[r2SCAN meta-GGA] cubic manganese aluminum (MnAl) in Pm-3m, cubic: D(E) averaged from about 0.4 eV below to about 0.4 eV above E_F = 0.599 states/eV per atom, degree of spin polarisation around E_F = -15.58 %, max. atomic spin moment m_s = 2.910 μ_B; vs lab value: MnAl (τ, P4/mmm): ordered moment = 1.94 μB (for Mn)
[BEEF-vdW] monoclinic Pd3PtSb in C2/m, monoclinic, In substituting for Pd (next to 6 Pd, 1 Pt and 5 Sb), 1 in 18: D(E) averaged from about 0.4 eV below to about 0.4 eV above E_F = 0.620 states/eV per atom
[GGA-PBEsol] CrFePd6 in P4/mmm: D(E) averaged from about 0.4 eV below to about 0.4 eV above E_F = 1.172 states/eV per atom, degree of spin polarisation around E_F = 21.61 %, max. atomic spin moment m_s = 3.278 μ_B
[mBEEF] monoclinic Ga2Zr4BC in P2/m, monoclinic: D(E) averaged from about 0.4 eV below to about 0.4 eV above E_F = 0.463 states/eV per atom